Computed values

compound; space group; theory; nearest neighbours (S–O) [Å]; nearest neighbours (Ni–O) [Å]; nearest neighbours (Ag–O) [Å]
Ag1 Ni1 O8 S2; P1̄, #2; r2SCAN+U; 1.45; 2.00; 2.09